The etch step (*O)Si(OH)3 + H2O(g) → *OH + Si(OH)4(g) (H2O breaking the last Si-O back bond; once the site has reacted with 2 H2O) on OH-terminated amorphous SiO2 (4.1 OH nm⁻²) (scission of the 1.63 Å bond at the Si with starting Si-O bonds of 1.61, 1.61, 1.63 and 1.65 Å, in-plane cell area 1.45 nm²) was studied in transition-state theory on HSE06-D3(BJ)//r2SCAN+rVV10 (remark: r2SCAN+rVV10 missed its lab check on barriers; one patch of a glass that a learned potential made; one site of one small amorphous model; the surface is metastable, as it has a lower form), where its log10 of the rate of crossing the barrier in s⁻¹ (from the gas at 1 Torr, per free site, 250 °C) equals -7.4, its log10 of the rate of crossing the barrier in s⁻¹ (from the gas at 1 Torr, per free site, 600 °C) equals -3.6, its log10 of the rate constant of crossing the barrier in s⁻¹ (from the adsorbed state, 25 °C) equals -14.8, its log10 of the rate constant of crossing the barrier in s⁻¹ (from the adsorbed state, 250 °C) equals -3.4 and its log10 of the rate constant of crossing the barrier in s⁻¹ (from the adsorbed state, 600 °C) equals 2.5. Within transition-state theory on HSE06-D3(BJ)//r2SCAN+rVV10, the etch step (*Si)2(*SiH)SiH + HF(g) → (*Si)2(*SiH)SiF + H2(g) (HF replacing H) on Si(100) 2×1 with both atoms of every dimer bearing one H (1.18 nm² slab cell) (remark: r2SCAN+rVV10 missed its lab check on barriers) is found to have a log10 of the rate of crossing the barrier in s⁻¹ (from the gas at 1 Torr, per free site, 25 °C) of -17.2, a log10 of the rate of crossing the barrier in s⁻¹ (from the gas at 1 Torr, per free site, 250 °C) of -8.4, a log10 of the rate of crossing the barrier in s⁻¹ (from the gas at 1 Torr, per free site, 600 °C) of -3.6, a log10 of the rate constant of crossing the barrier in s⁻¹ (from the adsorbed state, 25 °C) of -10.8 and a log10 of the rate constant of crossing the barrier in s⁻¹ (from the adsorbed state, 250 °C) of -1.0. The reaction H(g) + Cl* → HCl(g) (abstraction by a radical) at a surface Si atom on Si(001)-(2×1)-Cl surface, one Ge atom located just below the surface reaction site (in-plane supercell area 2.36 nm²) was studied in transition-state theory on HSE06-D3(BJ)//r2SCAN+rVV10 with a ωB97M-V cluster correction (remark: r2SCAN+rVV10 missed its lab check on barriers), where its log10 of the rate of crossing the barrier in s⁻¹ (from the gas at 1 Torr, per free site, 400 °C) equals 1.8, its log10 of the rate of crossing the barrier in s⁻¹ (from the gas at 1 Torr, per free site, 600 °C) equals 2.8, its log10 of the rate of crossing the barrier in s⁻¹ (from the gas at 1 Torr, per free site, 800 °C) equals 3.4 and its log10 of the rate of crossing the barrier in s⁻¹ (from the gas at 1 Torr, per free site, 1000 °C) equals 3.8. Within transition-state theory on rev-vdW-DF2//r2SCAN+rVV10, the etch step (*Ge)2(*GeH)GeH + H2O(g) → (*Ge)(*GeH)GeH(OH) + *GeH (H2O breaking the Ge-Ge back bond) on Ge(100) 2×1 with both atoms of every dimer bearing one H (1.28 nm² slab cell) (remark: r2SCAN+rVV10 missed its lab check on barriers) is found to have a log10 of the rate of crossing the barrier in s⁻¹ (from the gas at 1 Torr, per free site, 25 °C) of -19.7, a log10 of the rate of crossing the barrier in s⁻¹ (from the gas at 1 Torr, per free site, 250 °C) of -10.2, a log10 of the rate of crossing the barrier in s⁻¹ (from the gas at 1 Torr, per free site, 600 °C) of -5.0, a log10 of the rate constant of crossing the barrier in s⁻¹ (from the adsorbed state, 25 °C) of -13.5 and a log10 of the rate constant of crossing the barrier in s⁻¹ (from the adsorbed state, 250 °C) of -3.0.